Crystal & Space group & Case & Functional & Calculated band gap [eV] & measured \\
\hline
MoCo2Pt & - & (100) film, about 7 Å thick, with Ir for the outermost Co & HSE06 & 0.00 & - \\
TiCoNi$_{2}$Al$_{2}$ & - & (010)-oriented slab, around 12 Å in thickness, indices relative to the ordered structure's axes, outermost Al exchanged for Cu & HSE06 & 0.00 & - \\
GaAl$_{4}$BP$_{6}$ & Cm & - & HSE06 & 1.86 & - \\
BaNiGe & - & (001) film, about 8 Å thick (on the ordered crystal's own axes), with Sn for the outermost Ge & HISS & 0.00 & - \\
In$_{3}$Ga$_{2}$ScN$_{6}$ & Pmm2 & - & HSE06 & 1.82 & - \\
LaAlS$_{3}$ & R$\bar{3}$c & - & HSE06 & 2.22 & - \\
Ti$_{2}$Nb & I4/mmm & - & HSE06 & 0.00 & Ti2Nb (phase not stated): band gap = 0 eV (a metal, no gap) \\
La$_{2}$PdIn$_{2}$(010) surface & C2/m & 4.0 Å slab & PBEsol & 0.00 & - \\
K$_{2}$AgNiBr$_{6}$(10$\bar{1}$0) surface & R$\bar{3}$ & 6.3 Å slab & r²SCAN & 0.30 & - \\
Cd2SnSe4 & I-4 & - & SOGGA11-X & 3.33 & - \\
NaGeP(11$\bar{2}$0) surface & P6$_{3}$mc & 3.6 Å slab & HISS & 1.69 & - \\
Ti$_{5}$Mn$_{4}$Cu(110) surface & P4/mmm & 4.2 Å slab & PBEsol & 0.00 & - \\
Pd$_{4}$Au$_{4}$Ag & - & (100)-oriented slab, around 8 Å in thickness, indices relative to the ordered structure's axes, outermost Au exchanged for Cu & PBEsol & 0.00 & - \\
Fe4Si7Ge & Imm2 & - & optPBE-vdW & 0.24 & - \\
HfZr$_{4}$CN$_{4}$(010) surface & Imm2 & 6.8 Å slab & HSE03 & 0.00 & - \\
Rh$_{2}$PdZn$_{3}$(101) surface & P4/mmm & 11.3 Å slab & HSE06 & 0.00 & - \\
Ti$_{4}$SnN$_{2}$O(11$\bar{2}$0) surface & P$\bar{6}$m2 & 4.6 Å slab & PBEsol & 0.00 & - \\
Ag5Cu4 & P31m & (10-10) surface, 16.5 Å film & HSE06 & 0.00 & - \\
PrRu2P2 & I4/mmm & (100) surface, 6.0 Å film & PBEsol & 0.00 & - \\
AuAg$_{4}$In(11$\bar{2}$0) surface & P3m1 & 7.4 Å slab & HSE06 & 0.00 & - \\
monoclinic ordered MgS$_{0.2}$Te$_{0.2}$Se$_{0.6}$ & Cm & - & GW (G0W0@r2SCAN) & 3.56 & - \\
MoRuGe$_{4}$(010) surface & P2$_{1}$/m & 5.2 Å slab & PBEsol & 0.00 & - \\
Sn$_{5}$Te$_{6}$(110) surface & C2/m & 18.6 Å slab & HSEsol & 0.00 & - \\
TiTaMo2 & Cmcm & (010) surface, 8.9 Å film & PBEsol & 0.00 & - \\